PBEsol gives Pd₄HfScSi₂ (Amm2, No. 38) an E_f of -0.94 eV per atom.

PBEsol predicts that BaPbHf2O6 (Pmm2) (+4.5% shear strain between [001] and [010]) has a strain energy per atom of 6.278 meV atom⁻¹ and a shear stress τ of 3.160 GPa.

rev-vdW-DF2 gives MoVSnS₆ (P3m1, No. 156) an E_f of -0.68 eV per atom.

TM predicts that CrMoV₂N₄ (P-6m2, No. 187) (using the Ta₂MoCrN₄ cell parameters) has an electronic DOS in a window of about ±0.2 eV centered on the Fermi energy of 0.570 states/eV per atom.